When Hf_Ti in monoclinic TiTa5 in P2_1/m (1 in 4) is calculated with HSE06 hybrid DFT, the energy of substitution is 0.25 eV.